LuCu₄In in F-43m, no. 216 was studied in hybrid DFT (HSE06), where its formation energy from the elements equals -0.33 eV atom⁻¹.